Pt₄Ti₂HfP₄ in I4̄2m | DFT (PBEsol) | bulk modulus 147 GPa
CuYTe₂O₈ in P1̄ | MACE-MPA-0 (machine-learned potential) (remark: doubtful: it relaxed to a cell whose proportions differ from the given one's by over 8%) | bulk modulus 88 GPa
TeSe3O in P1 | MACE-MPA-0 (machine-learned potential) | bulk modulus 10 GPa
Ge6STe5 in C2/m | MACE-MPA-0 (machine-learned potential) | bulk modulus 50 GPa